{"compound": "Ag2CuSn", "space_group": "P-6m2, hexagonal", "system": "at the lattice parameters of Pd2CuSn", "method": "DFT (PBEsol)", "remark": "doubtful", "mean Fermi speed [10⁵ m/s]": 9.922}
{"compound": "GeSiV2", "space_group": "Pmmm, orthorhombic", "method": "DFT (PBE)", "remark": "doubtful", "mean Fermi speed [10⁵ m/s]": 4.000}
{"compound": "rock-salt cerium monosulfide", "method": "MS2", "mean Fermi speed [10⁵ m/s]": 1.492, "Hill-averaged shear modulus GH [GPa]": 51.09, "polycrystalline Young's modulus (Hill) [GPa]": 129.9, "elastic stiffness coefficient c11 [GPa]": 256.2, "elastic stiffness coefficient c12 [GPa]": 14.14, "elastic stiffness coefficient c44 [GPa]": 26.14}
{"compound": "AlGa", "space_group": "C2/m, monoclinic", "system": "+2% biaxial strain parallel to (001)", "method": "DFT (LDA)", "mean Fermi speed [10⁵ m/s]": 12.95}
{"compound": "CuNi", "space_group": "Pm-3m, cubic", "method": "LAK", "mean Fermi speed [10⁵ m/s]": 3.321, "largest local magnetic moment (spin contribution) [Bohr magnetons]": 0.457}
{"compound": "GeNiSe2", "space_group": "P4mm, tetragonal", "method": "DFT (PBE)", "mean Fermi speed [10⁵ m/s]": 4.256}
{"compound": "CuRuIrNi", "space_group": "F-43m", "method": "DFT (PBEsol)", "mean Fermi speed [10⁵ m/s]": 1.967}
{"compound": "europium(II) selenide", "space_group": "Fm-3m, cubic", "system": "at the lattice parameters of EuS", "method": "DFT (LDA)", "mean Fermi speed [10⁵ m/s]": 1.869, "largest local magnetic moment (spin contribution) [Bohr magnetons]": 6.662, "measured": "unstrained EuSe (NaCl type, Fm-3m): ordered moment = 6.96 μB (for Eu, extrapolated to 0 K)"}